According to r2SCAN+rVV10, the etch step (*O)3Si(OH) + HF(g) + NH3(g) → (*O)2SiF(OH) + *OH + NH3(g) (HF breaking the Si-O back bond, with NH3 as the proton's relay) on hydroxylated (101) surface of α-cristobalite SiO$_{2}$ with 4.9 single silanol groups nm⁻² (lateral cell area of 1.63 nm²) (remark: not checked against measurements; a better way to the gas may need less; the product is barely a minimum) has a desorption energy of the product molecule of 0.64 eV.
According to HSE06-D3(BJ)//r2SCAN+rVV10, the reaction N-H* + Co(iPr-amd)2 → N-Co(iPr-amd)* + HiPr-amd (first ligand exchange; iPr-amd = N,N'-diisopropylacetamidinato) on NH$_{2}$/NH-terminated β-Si$_{3}$N$_{4}$(0001) (6.0 NH$_{2}$ nm⁻², 6.0 NH nm⁻²) (1.50 nm² slab cell) (remark: not checked against measurements) has a desorption energy E$_{des}$ (gaseous product) of 0.98 eV.